DFT results

r2SCAN predicts that a neutral vanadium vacancy defect in hexagonal V₂RhC (space group P6₃/mmc, no. 194) (cell size N_atoms = 32) has a mean outward relaxation of the nearest neighbours around the defect of 0.002 Å and a largest host-atom relaxation distance of 0.086 Å.

HSE06 gives Li substituting for Cu in Y3Cu4Si4 (space group C2/m) (1 in 12) an energy of substitution of 0.12 eV.

r2SCAN predicts that hexagonal RuB (space group P6₃/mmc, no. 194) has a density of electronic states g(E) within roughly 0.2 eV on either side of the Fermi level of 0.237 states/eV per atom and a mean Fermi velocity ⟨vF⟩ of 7.173 10⁵ m/s.

HSE06 predicts that monoclinic FePd₄Co₄ (space group C2/m, no. 12) has a density of electronic states g(E) within roughly 0.4 eV on either side of the Fermi level of 0.328 states/eV per atom, a spin polarization near the Fermi level of -40.39 % and a largest single-site spin moment (m_max) of 3.568 μB.

r2SCAN+SOC gives Zn-site Al (3-fold site) in triclinic Ca₃RhZn₃ (space group P1̄, no. 2) (on 1 of 12 sublattice sites) a density of electronic states g(E) within roughly 0.4 eV on either side of the Fermi level of 0.578 states/eV per atom.

PBEsol predicts that Mg3Zr4 (space group I4/mmm) has a cell volume per atom of 22.3 Å3/atom.

r2SCAN gives a neutral Fe vacancy (site 1 of 3) in MnFe4Pt3Ni4 (space group Pmmm) (48-atom cell, from the pure elements) a formation enthalpy of 1.47 eV.

HSE06 predicts that orthorhombic IrAsTe (space group Pca2₁, no. 29) has a formation enthalpy of -0.64 eV per atom.

r2SCAN predicts that Cl-site S in a sheet of CoO₈Cl₂ (on 1 of 6 sublattice sites) (remark: doubtful) has an ionization potential of 7.72 eV.

PBEsol gives orthorhombic Mg₃RuPd₂In₂Ge (space group Amm2, no. 38) a B0 of 100 GPa.

r2SCAN predicts that a neutral Mo vacancy defect in orthorhombic Ta₃Mo (space group Immm, no. 71) (cell size N_atoms = 36) has a density of electronic states g(E) within roughly 0.4 eV on either side of the Fermi level of 0.913 states/eV per atom.

r2SCAN predicts that the cubic MgPdAuZn(110) surface (space group F4̄3m, no. 216) (slab thickness = 6.6 Å) has a surface formation energy of 1.06 J m⁻².

PBEsol predicts that a neutral C interstitial in orthorhombic Nb₁₄WRh (space group Cmmm, no. 65) (cell size N_atoms = 32) has a density of electronic states g(E) within roughly 0.4 eV on either side of the Fermi level of 0.917 states/eV per atom.

LDA gives Ca-site Lu in orthorhombic Ca₂Ga₂O₅ (space group Ima2, no. 46) (25% Lu-doped) a theoretical largest energy gap near the Fermi level of 2.185 eV and a theoretical E_gap (HOMO-LUMO) of 0.000 eV.

PBEsol predicts that Hf-site vanadium (next to 2 S and 4 Se) in a sheet of ordered Hf₀.₄Zr₀.₆S₁.₄Se₀.₆ (on 1 of 4 sublattice sites) (remark: doubtful: the cell isn't fully relaxed) has an energy of substitution of 2.60 eV.

r2SCAN+rVV10 gives TaCo2Te3 (space group P21/m) a cell volume per atom of 23.0 Å3/atom.

OFR2 predicts that rhombohedral Ta₆VC₇ (space group R3̄m, no. 166) has a density of electronic states g(E) within roughly 0.4 eV on either side of the Fermi level of 0.360 states/eV per atom.

HSE12s+SOC predicts that the orthorhombic MgNiIn(100) surface (space group Pnma, no. 62) (slab thickness = 12.8 Å) has a theoretical band-gap energy of 0.00 eV.

PBEsol predicts that a (100) film of CaFe₂SiP (approx. thickness 8 Å, Sr instead of the outermost Ca) has a density of electronic states g(E) within roughly 0.2 eV on either side of the Fermi level of 0.820 states/eV per atom, a spin polarization near the Fermi level of -35.75 % and a largest single-site spin moment (m_max) of 1.536 μB.

r2SCAN gives the rhombohedral TaW₆(101̄0) surface (space group R3̄, no. 148) (slab thickness = 6.8 Å) a surface formation energy of 3.72 J m⁻².

MACE-MPA-0 (machine-learned potential) gives trigonal Ca₂MgO₃ (space group P3̄m1, no. 164) a B0 of 115 GPa.

r2SCAN predicts that Sb-site S (next to 1 In and 5 Sn) in tetragonal InSn₂Sb₃ (space group I4/mmm, no. 139) (on 1 of 15 sublattice sites) has a lattice parameter a of 4.315 Å, a unit-cell parameter c of 18.28 Å, a ⟨d⟩ from the doped site to its 6 NNs of 2.967 Å and a volume change per atom of -1.117 %.

r2SCAN predicts that tetragonal Nb₃Mo (space group P4/mmm, no. 123) has a lattice parameter a of 4.604 Å and a unit-cell parameter c of 3.263 Å.

rVV10 gives a neutral In vacancy (site 2 of 2) in InSbSTe2 (space group P1) (30-atom cell) a theoretical E_gap (HOMO-LUMO) of 0.000 eV.